First-principles data

Ag$_5$Co$_2$F$_{12}$ (No. 12)
functional: r2SCAN+U
volume per atom: 14.2 A^3/atom

SrMgP3O2N5 (P21/c)
functional: DFT (r2SCAN)
largest ω$_{LO}$ among the polar modes: 1234 cm^-1